Relaxed structures from a DFT study of CH4 adsorbed on fluorinated MgO(111), with 13.1 bridging F per nm²

They can include metastable forms and reference structures, such as a clean host or a free molecule. Learned potentials proposed many of the starting structures, and made any amorphous part.

A slab (CF24H4Mg36O24), relaxed in r2SCAN+rVV10 with the first 24 atoms held:
89
Lattice="10.2758 0 0 -5.1379 8.8991 0 0 0 24" pbc="T T F"
F 3.424 0.003 5
F 8.561 0.003 5
F 0.855 1.486 5
F 5.992 1.486 5
F -1.715 2.969 5
F 3.424 2.969 5
F 0.855 4.452 5
F 5.992 4.452 5
F -1.714 5.936 5
F 3.424 5.936 5
F -4.283 7.419 5
F 0.855 7.419 5
Mg -0.002 0.003 5.961
Mg 5.136 0.003 5.961
Mg 2.567 1.486 5.961
Mg 7.705 1.486 5.961
Mg -0.002 2.969 5.961
Mg 5.136 2.969 5.961
Mg -2.571 4.452 5.961
Mg 2.567 4.452 5.961
Mg -0.002 5.936 5.961
Mg 5.136 5.936 5.961
Mg -2.571 7.419 5.961
Mg 2.567 7.419 5.961
O 1.711 0.003 7.177
O 6.849 0.003 7.177
O -0.858 1.486 7.177
O 4.28 1.486 7.177
O 1.711 2.969 7.177
O 6.849 2.969 7.177
O -0.858 4.452 7.177
O 4.28 4.452 7.177
O -3.427 5.936 7.176
O 1.711 5.936 7.177
O -0.858 7.419 7.177
O 4.28 7.419 7.177
Mg 3.424 0.003 8.388
Mg 8.562 0.003 8.389
Mg 0.854 1.486 8.388
Mg 5.992 1.486 8.388
Mg -1.714 2.969 8.388
Mg 3.424 2.969 8.388
Mg 0.854 4.452 8.388
Mg 5.992 4.452 8.388
Mg -1.715 5.936 8.388
Mg 3.424 5.936 8.388
Mg -4.284 7.419 8.388
Mg 0.855 7.419 8.388
O -0.002 0.002 9.599
O 5.136 0.003 9.6
O 2.568 1.486 9.598
O 7.705 1.486 9.6
O -0.002 2.97 9.6
O 5.136 2.969 9.6
O -2.571 4.453 9.599
O 2.567 4.452 9.6
O -0.002 5.936 9.6
O 5.136 5.936 9.6
O -2.571 7.418 9.599
O 2.567 7.419 9.6
Mg 1.712 0.002 10.813
Mg 6.849 0.003 10.815
Mg -0.857 1.486 10.818
Mg 4.28 1.486 10.816
Mg 1.712 2.969 10.815
Mg 6.848 2.969 10.815
Mg -0.859 4.453 10.814
Mg 4.28 4.452 10.816
Mg -3.427 5.935 10.816
Mg 1.711 5.935 10.816
Mg -0.858 7.419 10.816
Mg 4.28 7.419 10.816
F 3.424 0.002 11.776
F 8.561 0.003 11.778
F 0.858 1.484 11.769
F 5.993 1.486 11.777
F 3.424 2.969 11.777
F 8.559 2.971 11.774
F 0.854 4.452 11.778
F 5.992 4.452 11.776
F -1.714 5.935 11.776
F 3.423 5.936 11.777
F -4.283 7.419 11.776
F 0.855 7.419 11.777
H 9.306 1.475 14.215
H 0.005 2.959 14.189
H 0.728 1.431 14.735
C -0.181 2.029 14.721
H -0.49 2.248 15.741

A slab (CF24H4Mg36O24), relaxed in r2SCAN+rVV10 with the first 24 atoms held:
89
Lattice="10.2758 0 0 -5.1379 8.8991 0 0 0 24" pbc="T T F"
F 3.424 0.003 5
F 8.561 0.003 5
F 0.855 1.486 5
F 5.992 1.486 5
F -1.715 2.969 5
F 3.424 2.969 5
F 0.855 4.452 5
F 5.992 4.452 5
F -1.714 5.936 5
F 3.424 5.936 5
F -4.283 7.419 5
F 0.855 7.419 5
Mg -0.002 0.003 5.961
Mg 5.136 0.003 5.961
Mg 2.567 1.486 5.961
Mg 7.705 1.486 5.961
Mg -0.002 2.969 5.961
Mg 5.136 2.969 5.961
Mg -2.571 4.452 5.961
Mg 2.567 4.452 5.961
Mg -0.002 5.936 5.961
Mg 5.136 5.936 5.961
Mg -2.571 7.419 5.961
Mg 2.567 7.419 5.961
O 1.711 0.003 7.177
O 6.849 0.003 7.177
O -0.858 1.486 7.177
O 4.28 1.486 7.177
O 1.711 2.969 7.177
O 6.849 2.969 7.177
O -0.858 4.452 7.177
O 4.28 4.452 7.177
O -3.427 5.935 7.177
O 1.711 5.936 7.177
O -0.858 7.419 7.177
O 4.28 7.419 7.177
Mg 3.424 0.003 8.388
Mg 8.561 0.003 8.389
Mg 0.854 1.486 8.388
Mg 5.992 1.486 8.389
Mg -1.714 2.969 8.389
Mg 3.423 2.969 8.388
Mg 0.854 4.452 8.388
Mg 5.992 4.452 8.388
Mg -1.714 5.936 8.388
Mg 3.424 5.936 8.389
Mg -4.284 7.419 8.389
Mg 0.855 7.419 8.388
O -0.002 0.003 9.6
O 5.136 0.003 9.6
O 2.567 1.486 9.6
O 7.705 1.486 9.601
O -0.002 2.969 9.601
O 5.136 2.969 9.601
O -2.571 4.452 9.601
O 2.567 4.452 9.599
O -0.002 5.936 9.6
O 5.136 5.935 9.6
O -2.57 7.419 9.599
O 2.567 7.419 9.6
Mg 1.712 0.004 10.814
Mg 6.849 0.003 10.815
Mg -0.858 1.486 10.817
Mg 4.28 1.486 10.816
Mg 1.711 2.969 10.816
Mg 6.849 2.969 10.816
Mg -0.858 4.452 10.816
Mg 4.279 4.452 10.815
Mg -3.426 5.936 10.815
Mg 1.71 5.935 10.815
Mg -0.858 7.419 10.816
Mg 4.28 7.418 10.819
F 3.424 0.003 11.777
F 8.56 0.003 11.778
F 0.855 1.486 11.777
F 5.992 1.486 11.777
F -1.715 2.969 11.777
F 3.424 2.969 11.777
F 0.854 4.452 11.777
F 5.992 4.453 11.778
F -1.714 5.936 11.777
F 3.421 5.933 11.773
F -4.28 7.42 11.771
F 0.855 7.419 11.777
H 5.18 6.052 14.24
H 3.889 7.272 14.246
H 5.557 7.74 14.642
C 4.811 6.953 14.727
H 4.619 6.744 15.777

A slab (CF24H4Mg36O24), relaxed in r2SCAN+rVV10 with the first 24 atoms held:
89
Lattice="10.2758 0 0 -5.1379 8.8991 0 0 0 24" pbc="T T F"
F 3.424 0.003 5
F 8.561 0.003 5
F 0.855 1.486 5
F 5.992 1.486 5
F -1.715 2.969 5
F 3.424 2.969 5
F 0.855 4.452 5
F 5.992 4.452 5
F -1.714 5.936 5
F 3.424 5.936 5
F -4.283 7.419 5
F 0.855 7.419 5
Mg -0.002 0.003 5.961
Mg 5.136 0.003 5.961
Mg 2.567 1.486 5.961
Mg 7.705 1.486 5.961
Mg -0.002 2.969 5.961
Mg 5.136 2.969 5.961
Mg -2.571 4.452 5.961
Mg 2.567 4.452 5.961
Mg -0.002 5.936 5.961
Mg 5.136 5.936 5.961
Mg -2.571 7.419 5.961
Mg 2.567 7.419 5.961
O 1.711 0.003 7.177
O 6.849 0.003 7.177
O -0.858 1.486 7.176
O 4.28 1.486 7.177
O 1.711 2.969 7.177
O 6.849 2.969 7.177
O -0.858 4.452 7.176
O 4.28 4.452 7.177
O -3.427 5.936 7.176
O 1.711 5.936 7.177
O -0.858 7.419 7.177
O 4.28 7.419 7.177
Mg 3.423 0.003 8.388
Mg 8.562 0.003 8.388
Mg 0.854 1.486 8.388
Mg 5.992 1.486 8.388
Mg -1.714 2.969 8.388
Mg 3.424 2.969 8.388
Mg 0.855 4.452 8.388
Mg 5.992 4.452 8.388
Mg -1.715 5.936 8.388
Mg 3.424 5.935 8.388
Mg -4.283 7.419 8.388
Mg 0.855 7.419 8.388
O -0.002 0.003 9.6
O 5.136 0.003 9.599
O 2.567 1.486 9.6
O 7.705 1.486 9.599
O -0.001 2.969 9.599
O 5.136 2.969 9.6
O -2.571 4.453 9.599
O 2.567 4.453 9.6
O -0.001 5.936 9.599
O 5.136 5.935 9.6
O -2.571 7.419 9.6
O 2.567 7.419 9.599
Mg 1.711 0.003 10.816
Mg 6.849 0.003 10.813
Mg -0.858 1.486 10.816
Mg 4.279 1.486 10.816
Mg 1.711 2.97 10.816
Mg 6.849 2.969 10.816
Mg -0.857 4.454 10.813
Mg 4.28 4.452 10.816
Mg -3.427 5.935 10.816
Mg 1.711 5.936 10.816
Mg -0.858 7.419 10.816
Mg 4.28 7.418 10.815
F 3.423 0.003 11.776
F 8.561 0.002 11.775
F 0.854 1.487 11.778
F 5.992 1.485 11.775
F -1.712 2.973 11.769
F 3.423 2.969 11.776
F 0.855 4.453 11.776
F 5.993 4.452 11.778
F -1.714 5.936 11.776
F 3.424 5.935 11.776
F -4.283 7.419 11.776
F 0.855 7.42 11.776
H 7.535 1.15 14.164
H 7.378 2.897 14.444
H 8.978 2.128 14.508
C 7.92 1.997 14.728
H 7.789 1.813 15.792
